r2SCAN run on CdInGaSe2Te2 (C2, #5), +1.2% uniaxial strain along [001] finished: lowest Γ-point phonon frequency excluding acoustic modes (imaginary reported as negative) = 49.37 cm-1, orientationally averaged electronic relative permittivity εr,∞ = 7.349, directionally averaged long-wavelength refractive index = 2.711